Simulation summary

tetragonal (P42/nmc) ZrO2 with Gd on 12.5% of the cation sites and F on 6.25% of the anion sites, stress-free, one quasi-random Zr28Gd4O60F4 cell / HSE06 on r²SCAN+rVV10 geometries (remark: not checked against measurements; 4f levels left out) / energy of the highest filled state with respect to the polar Pca2_1 phase's, with the anions as the alignment reference: -0.09 eV / conduction-band-minimum shift from the polar Pca21 phase's value, anion-aligned: 0.12 eV
t-phase Hf0.5Zr0.5O2 (space group P42/nmc) with 9.38 cation% Al and 9.38 cation% V, stress-free, Hf13Zr13Al3V3O64 SQS supercell, one configuration / HSE06 on r²SCAN+rVV10 geometries (remark: not checked against measurements; the tetragonal cell is distorted, and is tetragonal only on average) / energy of the highest filled state with respect to the polar Pca2_1 phase's, with the anions as the alignment reference: -0.07 eV / conduction-band-minimum shift from the polar Pca21 phase's value, anion-aligned: 0.39 eV
orthorhombic antipolar HfO2 (space group No. 61, Pbca) containing aluminum on 12.5% and tungsten on 6.25% of its cation sites, stress-free, Hf26Al4W2O64 SQS supercell, one configuration / HSE06 on r²SCAN+rVV10 geometries (remark: not checked against measurements) / energy of the highest filled state with respect to the polar Pca2_1 phase's, with the anions as the alignment reference: 0.05 eV / conduction-band-minimum shift from the polar Pca21 phase's value, anion-aligned: 0.02 eV
HfO2 in the tetragonal P42/nmc phase with S at an anion-site fraction of 6.25%, Hf32O60S4 cell at its equilibrium lattice parameters / HSE06 on r²SCAN+rVV10 geometries (remark: not checked against measurements; the tetragonal cell is distorted, and is tetragonal only on average) / energy of the highest filled state with respect to the polar Pca2_1 phase's, with the anions as the alignment reference: -0.55 eV / conduction-band-minimum shift from the polar Pca21 phase's value, anion-aligned: -0.12 eV
anion-site Se-doped P21/c monoclinic ZrO2 at 6.25% of anion sites, Zr32O60Se4 cell at its equilibrium lattice parameters / HSE06 on r²SCAN+rVV10 geometries (remark: not checked against measurements) / energy of the highest filled state with respect to the polar Pca2_1 phase's, with the anions as the alignment reference: 0.59 eV / conduction-band-minimum shift from the polar Pca21 phase's value, anion-aligned: 0.07 eV
Hf0.5Zr0.5O2 with the monoclinic P21/c structure and dual cation substitution by La (6.25%) and P (6.25%), stress-free, Hf14Zr14La2P2O64 SQS supercell, one configuration / HSE06 on r²SCAN+rVV10 geometries (remark: not checked against measurements; the polar phase is strongly distorted; a more distorted form of the stress-free polar phase is lower) / energy of the highest filled state with respect to the polar Pca2_1 phase's, with the anions as the alignment reference: -0.05 eV / conduction-band-minimum shift from the polar Pca21 phase's value, anion-aligned: -0.14 eV
antipolar orthorhombic (Pbca) HfO2 with Sc on 6.25% of the cation sites and Mo on 3.12% of the cation sites, stress-free, one quasi-random Hf29Sc2MoO64 cell / HSE06 on r²SCAN+rVV10 geometries (remark: not checked against measurements) / energy of the highest filled state with respect to the polar Pca2_1 phase's, with the anions as the alignment reference: -0.13 eV / conduction-band-minimum shift from the polar Pca21 phase's value, anion-aligned: -0.08 eV
magnesium-doped tetragonal Hf0.75Zr0.25O2 (space group P42/nmc) with Mg on 6.25% of its cation sites and compensating vacancies on 3.12% of its O sites, stress-free, Hf23Zr7Mg2O62 SQS supercell, one configuration / HSE06 on r²SCAN+rVV10 geometries (remark: not checked against measurements; the tetragonal cell is distorted, and is tetragonal only on average) / energy of the highest filled state with respect to the polar Pca2_1 phase's, with the anions as the alignment reference: -0.11 eV / conduction-band-minimum shift from the polar Pca21 phase's value, anion-aligned: 0.43 eV
ZrO2 in the tetragonal P42/nmc phase with S at an anion-site fraction of 3.12%, Zr32O62S2 cell at its equilibrium lattice parameters / HSE06 on r²SCAN+rVV10 geometries (remark: not checked against measurements; the tetragonal cell is distorted, and is tetragonal only on average) / energy of the highest filled state with respect to the polar Pca2_1 phase's, with the anions as the alignment reference: -0.20 eV / conduction-band-minimum shift from the polar Pca21 phase's value, anion-aligned: 0.14 eV